Cd₄ZnSeTe₄ (I4̄m2), ε_biax = -2.25% in the (001) plane by r2SCAN0 => calculated band gap 2.35 eV
Cs₂RbK₃At₆ (Cm) by optB88-vdW => orientationally averaged effective hole mass (harmonic average) 0.906 m_0, ΔE_mix vs. P3̄m1 CsK₂At₃ and P3̄m1 CsRb₂At₃ 1.089 meV per atom
CuBiSe2 (R3m) by HSE06 hybrid DFT (remark: doubtful) => orientationally averaged effective hole mass (harmonic average) 0.268 m_0
YNi₃Au₂ (P6/mmm), using the YNi₃Cu₂ cell parameters by DFT (PBEsol) => lowest zone-centre optic mode frequency (negative when imaginary) 16.14 cm-1
wurtzite InAs by BEEF-vdW => maximum phonon frequency at Γ (simulation cell) 205.0 cm-1
CdHg₂Zn₂Se₅ (I4̄m2) by DFT (PBEsol) => lowest zone-centre optic mode frequency (negative when imaginary) 22.35 cm-1
TiAg2Au (I4/mmm) by DFT (PBEsol) (remark: without LO-TO splitting) => highest optical phonon frequency at Γ 221 cm-1
MgZnZrTiN₄ (P2/m) by PET-MAD-S 1.6 (machine-learned potential) => average volume per atom 10.6 Å³/atom